[DD-PBE0 on HSE06 geometries] wurtzite AlN (P63mc), Ge on Al's site next to Sc on Al's site, charge 0, spin 1/2, about C1 symmetry, nucleus: Al with 4 N at 1.87 to 1.90 Å, 3.17 Å from the atom with the most spin (remark: this charge is never the stable one; the isotropic part lacks core polarization): isotropic ²⁷Al HFCC = 18.0 MHz, ²⁷Al anisotropic hyperfine constant b (A∥ = a + 2b) = 1.45 MHz